* Cl₁₂K₃RbZn₄ (space group R32): r2SCAN+rVV10 nearest neighbours (Zn–Cl) 2.17 Å, nearest neighbours (K–Cl) 3.04 Å, nearest neighbours (Rb–Cl) 3.39 Å
* AgAsO₆Pt (space group P-31c): r²SCAN mean Bader basin volume (Ag) 14.4 Å³, mean Bader basin volume (Pt) 11.9 Å³, mean Bader basin volume (As) 6.1 Å³, mean Bader basin volume (O) 11.5 Å³